CrI3 (P3112): theory against experiment

Density. Calculations give 5.457 g/cm³ with PBE+D3(BJ). Measurements give 5.36 g/cm³ (X-ray).

Net moment. Calculations give 0.75 μB/atom with PBE+D3(BJ) and 0.75 μB/atom with DFT-LDA. Measurements give 0.775 μB (saturation moment per atom).